Task: estimate the r²SCAN result for Nb2AsP [Cc] ((001) plane strained biaxially by +1.6%).
Answer: maximum distance from Nb to its first-shell neighbors 2.667 Å and lattice strain perpendicular to the (001) planes -1.534 %

Task: estimate the GGA-PBEsol result for Hf2ZrNbO8 [Amm2] ((010) plane strained biaxially by +1%).
Answer: maximum distance from Nb to its first-shell neighbors 2.375 Å and lattice strain perpendicular to the (010) planes -0.804 %

Task: estimate the r²SCAN result for TaNb3C4 [Pmmm].
Answer: maximum distance from Nb to its first-shell neighbors 2.255 Å

Q: What does GGA-PBEsol give for Li2TaNbO6 [Amm2] ((100) plane strained biaxially by +1.5%)?
A: The maximum distance from Nb to its first-shell neighbors is 1.976 Å and the lattice strain perpendicular to the (100) planes is -0.728 %.

Task: estimate the GGA-PBEsol result for CaTaNb2O6 [Amm2] ((100) plane strained biaxially by -4.5%).
Answer: maximum distance from Nb to its first-shell neighbors 2.128 Å and lattice strain perpendicular to the (100) planes 3.595 %

Task: estimate the GGA-PBE result for Y2TaNbO8 [P2] (-3% uniaxial strain along [010]).
Answer: maximum distance from Nb to its first-shell neighbors 1.987 Å and avg. transverse strain ε_T 0.738 %

Q: What does r²SCAN give for ZrNbN2 [Imma]?
A: The maximum distance from Nb to its first-shell neighbors is 2.249 Å.

Q: What does r²SCAN give for Ta5NbN6 [Cm] (at p = 10 GPa)?
A: The maximum distance from Nb to its first-shell neighbors is 2.158 Å and the ΔV/V is -2.897 %.

Task: estimate the GGA-PBEsol result for Ta2Nb2V2C5N [Pm] (+1% biaxial strain in the (001) plane).
Answer: maximum distance from Nb to its first-shell neighbors 2.177 Å and lattice strain perpendicular to the (001) planes -1.320 %

Task: estimate the GGA-PBE result for TaNbO5 [C2/m] (+2% [010] uniaxial strain).
Answer: maximum distance from Nb to its first-shell neighbors 2.236 Å and avg. transverse strain ε_T -0.136 %

Q: What does GGA-PBEsol give for VNbO4 [Cmmm] ((001) plane strained biaxially by -0.5%)?
A: The maximum distance from Nb to its first-shell neighbors is 1.998 Å and the lattice strain perpendicular to the (001) planes is 0.444 %.

Task: estimate the GGA-PBEsol result for NbWO5 [Amm2] ((001) plane strained biaxially by -1.2%).
Answer: maximum distance from Nb to its first-shell neighbors 1.987 Å and lattice strain perpendicular to the (001) planes 1.056 %

Task: estimate the GGA-PBEsol result for Ta3Nb3Sn2 [Pmm2] (+2% [100] uniaxial strain).
Answer: maximum distance from Nb to its first-shell neighbors 3.258 Å and avg. transverse strain ε_T -0.619 %

Task: estimate the GGA-PBEsol result for Ti2ZrNbGe2Si6 [C222] (+0.8% biaxial strain in the (010) plane).
Answer: maximum distance from Nb to its first-shell neighbors 2.813 Å and lattice strain perpendicular to the (010) planes -0.300 %

Task: estimate the GGA-PBE result for Lu4AlNbO10 [Cc] (-2.4% biaxial strain in the (100) plane).
Answer: maximum distance from Nb to its first-shell neighbors 1.861 Å and lattice strain perpendicular to the (100) planes 2.181 %

Q: What does GGA-PBE give for Nb2O5 [Pbam] ((001) plane strained biaxially by +0.75%)?
A: The maximum distance from Nb to its first-shell neighbors is 2.119 Å and the lattice strain perpendicular to the (001) planes is 0.268 %.

Q: What does r²SCAN give for Hf2NbTi5Si8 [Pmm2] ((010) plane strained biaxially by +1.2%)?
A: The maximum distance from Nb to its first-shell neighbors is 2.923 Å and the lattice strain perpendicular to the (010) planes is -1.216 %.

Q: What does PBE+D3(BJ) give for NbWS3Te [Pm] ((001) plane strained biaxially by -1%)?
A: The maximum distance from Nb to its first-shell neighbors is 2.477 Å and the lattice strain perpendicular to the (001) planes is 0.392 %.

Task: estimate the GGA-PBE result for NbWO4 [P2_1/c] (at p = 2 GPa).
Answer: maximum distance from Nb to its first-shell neighbors 2.112 Å and ΔV/V -0.754 %

Task: estimate the GGA-PBE result for ScNbO4 [Cmmm] ((010) plane strained biaxially by +2.4%).
Answer: maximum distance from Nb to its first-shell neighbors 2.043 Å and lattice strain perpendicular to the (010) planes -1.139 %

Q: What does GGA-PBEsol give for alpha-Nb2C [Pnma] (+1.6% [010] uniaxial strain)?
A: The maximum distance from Nb to its first-shell neighbors is 2.207 Å and the avg. transverse strain ε_T is -0.410 %.

Task: estimate the GGA-PBE result for NbWMo2 [Cmm2] (-3% uniaxial strain along [100]).
Answer: maximum distance from Nb to its first-shell neighbors 3.277 Å and avg. transverse strain ε_T 0.788 %

Task: estimate the PBE+D3(BJ) result for Li2Nb4O11 [C2/m] (at p = 12 GPa).
Answer: maximum distance from Nb to its first-shell neighbors 2.051 Å and ΔV/V -14.46 %

Task: estimate the r²SCAN result for TaNbVN3 [Pm] ((100) plane strained biaxially by -2.4%).
Answer: maximum distance from Nb to its first-shell neighbors 2.188 Å and lattice strain perpendicular to the (100) planes 1.373 %